Computed values

Within r²SCAN, tetragonal ZrCoGa5 (space group P4/mmm, tetragonal) is found to have a Co–Ga nearest-neighbor distance of 2.42 angstrom, a smallest gallium–gallium separation d_min of 2.56 angstrom and a Zr–Ga nearest-neighbor distance of 2.88 angstrom.
tetragonal TlCu4S3 (space group P4/mmm, tetragonal) was studied in r²SCAN (remark: metallic, and in good metals electrons carry most of the heat), where its ratio of bulk to shear moduli (K/G) equals 3.10, its longitudinal sound velocity vL equals 3.48 km/s, its shear sound velocity equals 1.65 km/s, its Debye-averaged speed of sound equals 1.86 km/s, its Debye temperature θD equals 213 K and its minimum lattice thermal conductivity equals 0.56 W/(m·K).
Na2PuCl5 (space group Cmcm) was studied in r2SCAN+U, where its VBM offset between the two spin channels equals 1.56 eV and its energy separation between the spin-up and spin-down conduction band minima equals 1.65 eV.
rhombohedral Co3PdSb12 (space group R-3, rhombohedral) was studied in r²SCAN, where its Co–Sb nearest-neighbor distance equals 2.51 angstrom and its Pd–Sb nearest-neighbor distance equals 2.66 angstrom.
Within r²SCAN, orthorhombic La7Co2In2 (space group Cmmm, orthorhombic) is found to have a density of states at the Fermi level of 1.01 per eV per atom.
hexagonal Y5NiPb3 (space group P6_3/mcm, hexagonal) was studied in r²SCAN, where its imaginary dielectric function ε2 (interband only) at 3 eV equals 11 and its imaginary dielectric function ε2 (interband only) at 5 eV equals 9.7.
Within HSE, trigonal CdAlNpO6 (space group P-31c, trigonal) is found to have a calculated minimum vertical gap between the valence and conduction bands of 2.71 eV, a calculated electronic band gap Eg with SOC included of 2.42 eV and a calculated lowest direct energy gap with spin–orbit effects of 2.49 eV.
Within r²SCAN, orthorhombic Sr2YAlCr2O7 (space group Ima2, orthorhombic) is found to have a critical temperature for antiferromagnetic order of 357 K, a T_MFA of 1120 K, a Curie-Weiss temperature θCW of -1230 K, a magnon bandwidth W of 158 meV and a maximum magnon propagation speed of 46 km/s.